Simulation summary

Compound; Symmetry; Case; Theory; Result; expt.
HfSi4CGe4; R3m, rhombohedral; -; r²SCAN; "a-axis lattice constant 3.574 angstrom; unit-cell edge length c 52.18 angstrom; ρ 5.120 g/cm³; mean nearest-neighbour distance 2.262 angstrom; smallest first-neighbour distance of hafnium 2.729 angstrom; largest Hf–ligand distance in the first coordination shell 2.839 angstrom"; -
Mn8MgO13; R-3, rhombohedral; -; PBE+U; "a-axis lattice constant 7.919 angstrom; unit-cell edge length c 13.74 angstrom"; -
Nb4HfC2N3; R3m, rhombohedral; pressure: 8 GPa; PBEsol; "a-axis lattice constant 3.107 angstrom; unit-cell edge length c 38.19 angstrom; ρ 9.611 g/cm³; mean nearest-neighbour distance 2.184 angstrom"; -
SiGe7; P-43m, cubic; -; PBEsol; "a-axis lattice constant 5.652 angstrom; ρ 4.935 g/cm³; mean nearest-neighbour distance 2.433 angstrom; smallest first-neighbour distance of silicon 2.419 angstrom; largest Si–ligand distance in the first coordination shell 2.419 angstrom"; -
Mn3Cd3B4O12; R3, rhombohedral; -; PBE+U; "a-axis lattice constant 8.659 angstrom; unit-cell edge length c 12.96 angstrom"; -
Hf3Sn4GeN8; Pm, monoclinic; biaxially strained by +0.5% in the (100) plane; LDA; "a-axis lattice constant 5.316 angstrom; b-axis length 5.868 angstrom; unit-cell edge length c 7.983 angstrom; ρ 7.968 g/cm³; mean nearest-neighbour distance 2.016 angstrom; smallest first-neighbour distance of tin 2.172 angstrom"; -
19H-SiC; P3m1, trigonal; biaxially strained by -1.5% in the (0001) plane; r²SCAN; "a-axis lattice constant 3.031 angstrom; unit-cell edge length c 47.96 angstrom; ρ 3.315 g/cm³; mean nearest-neighbour distance 1.863 angstrom; smallest first-neighbour distance of carbon 1.862 angstrom; largest C–ligand distance in the first coordination shell 1.890 angstrom"; "unstrained SiC (19H, P3m1): a = 3.08, c = 47.85 Å; unstrained SiC (2H wurtzite, P63mc): density = 3.2 g/cm³ (single crystal, X-ray density, X-ray diffraction)"
TiZr2N3; P-3m1, trigonal; -; PBEsol; "a-axis lattice constant 3.147 angstrom; unit-cell edge length c 7.678 angstrom; ρ 6.870 g/cm³; mean nearest-neighbour distance 2.206 angstrom"; -
Cu2PrGd2; R-3, rhombohedral; -; PBE+U; "a-axis lattice constant 9.003 angstrom; unit-cell edge length c 16.34 angstrom"; -
Zn2Ba; Imma, orthorhombic; -; PBE; "a-axis lattice constant 4.562 angstrom; b-axis length 7.770 angstrom; unit-cell edge length c 9.719 angstrom; ρ 5.168 g/cm³; mean nearest-neighbour distance 2.891 angstrom; smallest first-neighbour distance of barium 3.547 angstrom"; -
Ti5HfSi6; Pmmm, orthorhombic; -; r²SCAN; "a-axis lattice constant 3.677 angstrom; b-axis length 4.249 angstrom; unit-cell edge length c 11.46 angstrom; ρ 5.440 g/cm³; mean nearest-neighbour distance 2.635 angstrom; smallest first-neighbour distance of titanium 2.609 angstrom"; -
Sc5In2N7; I4/mmm; at 6 GPa; PBEsol; "a-axis lattice constant 3.166 angstrom; unit-cell edge length c 31.57 angstrom; ρ 5.798 g/cm³; mean nearest-neighbour distance 2.212 angstrom; smallest first-neighbour distance of indium 2.239 angstrom; largest In–ligand distance in the first coordination shell 2.319 angstrom"; -